* HfCrSi in Pnma, no. 62: r2SCAN volume 15.0 Å³/atom
* SrAu2Cu(10-10) in R-3m, no. 166, 6.4 Å thick: HSE06 computed band gap 0.00 eV
* RuCuAl4 in P4/mmm, (101) surface, 6.7 Å film: r2SCAN computed band gap 0.00 eV
* Pb2STe in P-1, Sn substituting for Pb (next to 4 S and 2 Te), 1 in 16: HSE06 computed widest gap near the Fermi level 0.957 eV, computed gap between filled and empty levels 0.957 eV
* CsGaCl3 in P-1, no. 2: PBEsol volume 34.0 Å³/atom
* HfSi3O8 in Immm: r2SCAN (remark: doubtful: the cell and its end members may not have kept one structure) energy of mixing from HfO2 and SiO2 in the P42/mnm structure 171.2 meV/atom
* B4PAs2Sb in Cm, Te substituting for As (site 1 of 2), 1 in 12: r2SCAN substitution energy 2.58 eV
* Ca4SnP(101) in P4/mmm, no. 123, 12.3 Å thick: PBEsol surface energy 0.54 J/m2
* Ag3Al5 in P-4m2, no. 115, cadmium replacing silver (Cd_Ag) (next to 4 Ag and 8 Al), 1 in every 12 substituted: AM05 density of states within about 0.4 eV of the Fermi level 0.370 states/eV per atom
* SrS2O6 (strontium dithionate) in R3, no. 146, nanosheet, number of layers: 2: PBEsol+D3(BJ) ionization energy 8.00 eV
* La2Sc2Bi2P in I4/mmm, no. 139, antimony replacing bismuth (Sb_Bi), 1 in every 10 substituted: HISS density of states within about 0.4 eV of the Fermi level 0.643 states/eV per atom
* ZrTi2SnSe8 in C2/m, no. 12: r²SCAN+D3(BJ) mean spacing of the layers 6.079 Å
* CsUO3Cl in P2_1/m, no. 11: r2SCAN mean distance from Cl to its 3 nearest neighbours 2.984 Å
* Ga2BAs2Sb in Imm2, (100) surface, 5.8 Å film: HSE06 ionization energy 5.51 eV
* GeSi7 in R-3m, As substituting for Ge, under +0.8% of biaxial strain in the (0001) plane ({111} on the underlying cubic axes), 1 in 4: HSE12 density of states within about 0.4 eV of the Fermi level 0.340 states/eV per atom
* CuIn4 in C2/m, no. 12: r²SCAN+rVV10 density of states within about 0.4 eV of the Fermi level 0.370 states/eV per atom
* Bi2Si3O9 in P6_3/m, no. 176, manganese replacing silicon (Mn_Si), 1 in every 6 substituted: HISS computed widest gap near the Fermi level 3.479 eV, computed gap between filled and empty levels 3.479 eV, net spin moment of the cell 3 μB, largest spin moment on one atom 2.488 μB
* Ra2YOsO6 in I4/mmm, neutral Y-on-Ra antisite, 40-atom cell, from the pure elements: r2SCAN (remark: not the ground state) defect formation energy 0.78 eV
* VGe2 (vanadium digermanide) in I4/mmm, no. 139: optPBE-vdW density of states within about 0.2 eV of the Fermi level 0.435 states/eV per atom, mean Fermi velocity 4.770 10⁵ m/s
* Bi2Te2S in P-1, no. 2, neutral tellurium antisite on the bismuth site (Te_Bi) (6-fold site), 30-atom supercell, referenced to the pure elements: PBEsol (remark: doubtful) defect formation energy 0.61 eV
* CaRuRhAs2 in I-4m2: PBEsol volume 17.7 Å³/atom
* VCrB2 in Amm2, no. 38, neutral vacant boron site (Va_B) (site 2 of 2), 28-atom supercell, referenced to the pure elements: PBEsol defect formation energy 2.21 eV
* B3Si in Imma, Tl substituting for Si (site 1 of 2), 1 in 16: r2SCAN lattice constant a 8.400 Å, lattice constant b 12.67 Å, lattice constant c 6.234 Å, mean distance from the doped site to its 2 nearest neighbours 2.181 Å, change in volume per atom 1.778 %
* PbSn4Se5 in C2/m, neutral H interstitial, 30-atom cell, from the pure elements: TM (remark: doubtful: it includes the strain energy of another functional's geometry) defect formation energy 1.04 eV